DFT results

crystal  system  method  remark  result
amorphous InGaZnO4 of low density (5.53 g/cm³)  O atom (bonded to 1 In, 1 Ga and 1 Zn; 3.36 Å from the defect) at interstitial H (charge -1; as a hydroxyl; nearest metals Zn at 2.6 Å, In at 2.8 Å, Ga at 2.9 Å, Ga at 2.9 Å and In at 3.1 Å)  r2SCAN meta-GGA  such values missed their lab check; a learned potential made the glass; it may ionize in a larger cell; metals trap two of the electrons, and in HSE06 such forms are almost never as stable as charge +1  ¹⁷O NMR quadrupolar coupling parameter C_Q 5.75 MHz; quadrupolar asymmetry 0.30
amorphous In2O3  O atom (bonded to 4 In; 3.27 Å from the defect) at an O vacancy holding one H (charge +1; as H on metal; the missing O was bonded to 3 In; nearest metals In at 1.9 Å, In at 2.0 Å, In at 2.9 Å, In at 3.6 Å and In at 3.7 Å)  r2SCAN meta-GGA  such values missed their lab check; a learned potential made the glass; the sign means little, as η is near 1  ¹⁷O NMR quadrupolar coupling parameter C_Q 1.86 MHz; quadrupolar asymmetry 1
In-Ga-O in the amorphous phase (In:Ga at. ratio 1:1)  O atom (bonded to 2 In and 1 Ga; 3.29 Å from the defect) at an O vacancy holding two H (charge +2; as one H on metal and a hydroxyl; the missing O was bonded to 2 In and 1 Ga; nearest metals Ga at 1.9 Å, In at 2.3 Å, In at 2.3 Å, Ga at 3.6 Å and In at 3.7 Å)  r2SCAN meta-GGA  such values missed their lab check; a learned potential made the glass  ¹⁷O NMR quadrupolar coupling parameter C_Q 3.85 MHz; quadrupolar asymmetry 0.54
amorphous 10:1:1 indium-gallium-zinc oxide  O atom (bonded to 3 In and 1 Zn at 1.96 to 2.24 Å), defect-free, quenched sample 1  HSE06 on r2SCAN geometries  such values missed their lab check; a learned potential made the glass  ¹⁷O NMR quadrupolar coupling parameter C_Q -1.81 MHz
amorphous 2:2:1 indium-gallium-zinc oxide  O atom (bonded to 3 In and 1 Ga at 1.83 to 2.49 Å), defect-free, quenched sample 8  r2SCAN with semicore states  such values missed their lab check; a learned potential made the glass; the sign means little, as η is near 1  ¹⁷O NMR quadrupolar coupling parameter C_Q -2.76 MHz
amorphous 5:1:3 indium-gallium-zinc oxide  O atom (bonded to 2 In and 1 Ga; 2.89 Å from the defect) at an O vacancy holding one H (charge +1; as H on metal; the missing O was bonded to 3 In and 1 Zn; nearest metals In at 2.0 Å, In at 2.2 Å, Zn at 2.2 Å, In at 2.7 Å and In at 3.5 Å)  LAK on r2SCAN geometries  such values missed their lab check; a learned potential made the glass  ¹⁷O NMR quadrupolar coupling parameter C_Q 4.71 MHz
In-Ga-O in the amorphous phase (In:Ga at. ratio 3:1)  O atom (bonded to 2 In and 1 Ga; 4.00 Å from the defect) at interstitial H (charge +1; as a hydroxyl; nearest metals In at 2.6 Å, In at 2.6 Å, Ga at 2.8 Å, In at 2.8 Å and In at 3.2 Å)  LAK on r2SCAN geometries  such values missed their lab check; a learned potential made the glass; includes a lasting rearrangement of the glass  ¹⁷O NMR quadrupolar coupling parameter C_Q 3.64 MHz
amorphous 2:1:1 indium-gallium-zinc oxide  O atom (bonded to 3 In at 2.11 to 2.21 Å), defect-free, quenched sample 7  r2SCAN with semicore states  such values missed their lab check; a learned potential made the glass  ¹⁷O NMR quadrupolar coupling parameter C_Q 5.90 MHz